DFT results

Formula & Symmetry & System & Theory & Result \\
\hline
Zr₃Pb₂CaO₉ & Amm2, #38 & uniaxial strain ε = -1% along [010] & DFT (PBEsol) & volume per atom 14.3 A^3/atom \\
Sn₆Ge₃Si & R3m, #160 & +1.6% biaxial strain in (0001), no Poisson relaxation & rSCAN & electronic density of states near the Fermi level (within about 0.2 eV) 0.120 states/eV per atom \\